Simulation summary

W2NiAl3 [R-3m, #166] by HSE06 -> B0 212 GPa
BaSrZnB2O6 [Cm, #8] by PBEsol -> B0 91 GPa
CuHg2AlTe4 [I-4, #82] by PBEsol -> B0 49 GPa
GdNiAs [P63/mmc, #194] by PBEsol -> B0 115 GPa